First-principles data

1. Ir [Fm-3m], freestanding (111) thin film (t = 0.67 nm), 3 atomic layers thick, top surface covered by an ordered hydrogen overlayer at 7.8 atoms nm⁻², T = 300 K, current ∥ [10-1]: DFT-r2SCAN (remark: not checked against measurements) ballistic conductance per unit width G/W 12.9 G₀/nm, ballistic conductance normalised to cross-sectional area 1.50 ×10¹⁵ S/m², ballistic conductance per area normalized to the bulk value 0.748, fraction of bulk conductivity at the same constant scattering time 0.589, ballistic conductance normalised by that of the bare film for the same transport direction 0.713
2. NiAl [Pm-3m], freestanding (111) thin film (t = 1.73 nm), 21 atomic layers thick, Al-terminated top and bottom, current in the [10-1] direction at 300 K: DFT-r2SCAN (remark: not checked against measurements) ballistic conductance per unit width G/W 15.8 G₀/nm, ballistic conductance normalised to cross-sectional area 0.707 ×10¹⁵ S/m², ballistic conductance per area normalized to the bulk value 0.688, fraction of bulk conductivity at the same constant scattering time 0.592